compound; symmetry; method; result
rhombohedral Bi2Se3; R-3m; vdW-DF3-opt2; "barrier to sliding 4.21 meV/Å²; barrier to sliding, at the harder gap if there are two 4.21 meV/Å²"
La2OTe2; Ibam, #72; PBEsol; volume 27.2 Å³ per atom